formula	space group	functional	mean atomic volume [A^3/atom]
TlSn2Te3	P-3m1	r2SCAN meta-GGA	32.9